First-principles data

[the Bethe-Salpeter equation (on r2SCAN's bands, from HSE06's gap)] HfSrO₃ (Pnma), gap: HSE06: first bright exciton energy (based on the HSE06 gap) = 5.40 eV
[r2SCAN meta-GGA] ZrAsP (C2/m): formation energy from the elements = -0.9 eV per atom
[r2SCAN meta-GGA] NaCa₁₃Cm(O₂)₁₅ (I4): theoretical density = 3.80 g/cm³, energy relative to the most stable decomposition products = 76 meV atom⁻¹, cohesive energy = 4.66 eV per atom
[HSE06 hybrid DFT] Ga₄Sb₃Se₄ (P312): theoretical energy gap = 0.8 eV
[r2SCAN+rVV10] KNaGa2Ti4O12 (C2/c): cell volume per atom = 13 Å³/atom
[HSE06 hybrid DFT] Rb12Zn17GeS24 (C2): theoretical Eg^SOC = 2.64 eV
[r2SCAN meta-GGA] Al₇GaCu₄Ni₄ (P-43m), neutral Cu vacancy defect (VCu): ΔM_tot per vacancy = 0.00 Bohr magnetons
[r2SCAN+rVV10] half-Heusler MgLiSb, substrate: Fe(110): lattice mismatch strain with Fe(110) at the best simple match = 12.5 %, smallest commensurate supercell area on Fe(110) with at most 2% strain = 58 Å²
[DFT (PBEsol)] TiHfCN (R-3m): theoretical density = 9.74 g/cm³, energy relative to the most stable decomposition products = 52 meV atom⁻¹, electronic density of states at the Fermi level N(EF) = 0.29 per eV per atom
[r2SCAN+rVV10] Sr₃Se₂Br₂ (R-3m): total magnetic moment per atom = 0.0 μ_B/atom
[r2SCAN meta-GGA] Nb₁₁AgLi₆₀O₆₀ (P2/m): theoretical density = 3.27 g/cm³, energy relative to the most stable decomposition products = 20 meV atom⁻¹, cohesive energy = 4.92 eV per atom
[HSE06 hybrid DFT] IrBa₂SbO₆ (Fm-3m): formation energy from the elements = -1.8 eV per atom
[DD-r2SCANH with spin-orbit coupling] WBe₃N₄ (Pmn2₁): theoretical energy gap = 4.5 eV
[r2SCAN meta-GGA] TcW₈Lu₁₅O₄₈ (P1) (remark: the magnetic order is undecided): highest magnetic moment on any atom = 1.20 Bohr magnetons, magnetization = 0.03 T, energy by which FM order is favored over the best competing order = -1 meV per magnetic atom
[r2SCAN meta-GGA] Ni₁₃Ca₃Sr (R3m): cell volume per atom = 15 Å³/atom
[r2SCAN meta-GGA] Au₄Y (I4/m), (121) slab: workfunction = 4.3 eV
[r2SCAN meta-GGA] InGaZrSn4O13 (C2/m), (100) surface: surface energy γ = 1.1 J/m²
[optB86b-vdW] In₃O₄F (P-3): theoretical density = 6.70 g/cm³, energy relative to the most stable decomposition products = 45 meV atom⁻¹
[r2SCAN meta-GGA] Ag₃Cu₇Mg₂ (R-3m): total magnetic moment per atom = 0.0 μ_B/atom
[r2SCAN meta-GGA] PdSeBr (P4₂/mmc): incompressibility = 35 GPa
[HSE06, as a correction to r2SCAN+rVV10] VLi₂Cl₆ (R-3), (0001) slab: ionization energy (HSE06) = 8.56 eV, electron affinity χ of the lowest-energy surface calculated with HSE06 = 6.31 eV
[r2SCAN meta-GGA] SnSc₂Tb₂SiO (C2/m): cell volume per atom = 21 Å³/atom
[r2SCAN+U] MoSi₂O₇ (Cc): theoretical density = 2.87 g/cm³, energy relative to the most stable decomposition products = 43 meV atom⁻¹
[r2SCAN meta-GGA] RuZnLaSr₃O₈ (Amm2), (102) slab: surface energy γ = 1.1 J/m²